ordered Cd0.5Zn0.5Se [P3m1, #156] by r²SCAN → volume 25.7 Å³ per atom
RuNiSi4 [P4/mmm, #123] by PBEsol → density of states within about 0.2 eV of the Fermi level 0.353 states/eV per atom
In3Al3P4As2 [Cm], +0.8% biaxial strain in the (010) plane by PBEsol → electron effective mass 0.11 electron masses
Al2TaNbN4O2 [P1, #1], ε_biax = -2% in the (001) plane by PBE → hole mass (harmonic mean over directions) 2.173 m_e, energy relative to the unstrained cell 6.226 meV/atom, mean in-plane stress, positive in tension -2.826 GPa